DFT results

Hf3Zr4TaC4N4 (P6_3/mmc, #194); r²SCAN; density 10.16 g/cc; formation energy ΔEcp relative to the most competing phases 24 meV per atom; crystal binding energy relative to isolated atoms 7.70 eV atom⁻¹; density of states at the Fermi energy 0.25 per eV per atom
PbBiAlTiO6 (R3m, #160); r²SCAN; density 8.13 g/cc; formation energy ΔEcp relative to the most competing phases 42 meV per atom; crystal binding energy relative to isolated atoms 5.43 eV atom⁻¹
NaAg2CuHf2O6 (C2/m, #12); r²SCAN; density 7.34 g/cc; formation energy ΔEcp relative to the most competing phases 57 meV per atom; crystal binding energy relative to isolated atoms 5.60 eV atom⁻¹
CuZr2N2S2 (P2/m, #10); GGA-PBEsol; density 5.32 g/cc; formation energy ΔEcp relative to the most competing phases 103 meV per atom; density of states at the Fermi energy 0.48 per eV per atom
Mn2Os3Si (I4/mmm); r²SCAN; density 14.98 g/cc; formation energy ΔEcp relative to the most competing phases 5 meV per atom; crystal binding energy relative to isolated atoms 6.12 eV atom⁻¹; density of states at the Fermi energy 0.37 per eV per atom
orthorhombic indium vanadate; r²SCAN+rVV10; density 4.77 g/cc; formation energy ΔEcp relative to the most competing phases -57 meV per atom; crystal binding energy relative to isolated atoms 5.48 eV atom⁻¹ [experimental value: InVO4 (phase not stated): density 4.61 g/cm³ (crystalline phase)]
K4MgSi2Se2 (P-42m); r²SCAN+rVV10; density 2.47 g/cc; formation energy ΔEcp relative to the most competing phases 172 meV per atom; crystal binding energy relative to isolated atoms 3.02 eV atom⁻¹
silver indium diselenide (R-3m, #166); r²SCAN+rVV10; density 7.13 g/cc; formation energy ΔEcp relative to the most competing phases 23 meV per atom; crystal binding energy relative to isolated atoms 3.28 eV atom⁻¹ [experimental value: AgInSe2 (I-42d): cohesive energy 3.122 eV per atom (heat of atomization); AgInSe2 (chalcopyrite, I-42d): density 5.81 g/cm³ (X-ray)]
CdS2 (Pnnm, #58); r²SCAN+rVV10; density 4.55 g/cc; formation energy ΔEcp relative to the most competing phases 58 meV per atom; crystal binding energy relative to isolated atoms 2.96 eV atom⁻¹
KTlBa5Nb8O26 (P4/mmm); r²SCAN; density 5.43 g/cc; formation energy ΔEcp relative to the most competing phases 48 meV per atom; crystal binding energy relative to isolated atoms 6.35 eV atom⁻¹
V48Ga15BC15O (P1); r²SCAN; density 6.48 g/cc; formation energy ΔEcp relative to the most competing phases 35 meV per atom; crystal binding energy relative to isolated atoms 5.39 eV atom⁻¹; density of states at the Fermi energy 0.53 per eV per atom
Si2O(BO3)2 (Pnn2, #34); r²SCAN+rVV10; density 2.34 g/cc; crystal binding energy relative to isolated atoms 6.58 eV atom⁻¹
Hf12C8As5 (P-6m2, #187); r²SCAN; density 11.60 g/cc; formation energy ΔEcp relative to the most competing phases 51 meV per atom; crystal binding energy relative to isolated atoms 7.09 eV atom⁻¹; density of states at the Fermi energy 0.35 per eV per atom
LuScIn4O4 (R-3m, #166); r²SCAN; density 6.81 g/cc; formation energy ΔEcp relative to the most competing phases 84 meV per atom; crystal binding energy relative to isolated atoms 5.09 eV atom⁻¹; density of states at the Fermi energy 0.15 per eV per atom
Ni6NbMo2SbO17 (R3, #146); r²SCAN+U+rVV10; density 5.42 g/cc; formation energy ΔEcp relative to the most competing phases 89 meV per atom
Cs3K3Ba4Ta2O12 (Cm, #8); r²SCAN+rVV10; density 5.92 g/cc; formation energy ΔEcp relative to the most competing phases 36 meV per atom; crystal binding energy relative to isolated atoms 5.27 eV atom⁻¹
Ra6Pt2Se (C2/m, #12); r²SCAN; density 6.51 g/cc; formation energy ΔEcp relative to the most competing phases 68 meV per atom; crystal binding energy relative to isolated atoms 3.39 eV atom⁻¹; density of states at the Fermi energy 0.69 per eV per atom
LiBiSe2 (Fd-3m, #227); r²SCAN; density 6.37 g/cc; formation energy ΔEcp relative to the most competing phases -14 meV per atom; crystal binding energy relative to isolated atoms 3.05 eV atom⁻¹
MgPTe3 (R-3, #148); r²SCAN+rVV10; density 4.86 g/cc; formation energy ΔEcp relative to the most competing phases 47 meV per atom; crystal binding energy relative to isolated atoms 2.96 eV atom⁻¹
KLiY2Ge2S6 (P21/m); GGA-PBEsol; density 3.38 g/cc; formation energy ΔEcp relative to the most competing phases 48 meV per atom
Ir9HgSn8Bi2 (P-3m1); r²SCAN; density 12.84 g/cc; crystal binding energy relative to isolated atoms 4.93 eV atom⁻¹; density of states at the Fermi energy 0.371 per eV per atom
CaGe38TcTe8Se32 (P1); r²SCAN; density 5.25 g/cc; formation energy ΔEcp relative to the most competing phases 105 meV per atom; crystal binding energy relative to isolated atoms 3.35 eV atom⁻¹
zinc cyanamide (P4_2/mmc, #131), no spin; r²SCAN; density 3.39 g/cc; crystal binding energy relative to isolated atoms 4.76 eV atom⁻¹
La3ThV4O12 (Pm); r²SCAN; density 7.10 g/cc; formation energy ΔEcp relative to the most competing phases 26 meV per atom; crystal binding energy relative to isolated atoms 6.82 eV atom⁻¹